Task: estimate the HSE06 on r2SCAN geometries result for an O atom (bonded to 2 In and 1 Zn at 1.90 to 2.10 Å) in amorphous InGaZnO4 (cooled at 270 K/ps) (defect-free, quenched sample 5) (remark: such values missed their lab check; a learned potential made the glass; the sign means little, as η is near 1).
Answer: nuclear quadrupole coupling constant C_Q of ¹⁷O 5.99 MHz